Ga-Zn-O in the amorphous phase (Ga:Zn at. ratio 1:5), Zn atom (bonded to 4 O at 1.95 to 2.08 Å), no defects, quench #6 | LAK on r2SCAN geometries (remark: such values missed their lab check; a learned potential made the glass) | ⁶⁷Zn quadrupolar coupling constant C_Q: -11.2 MHz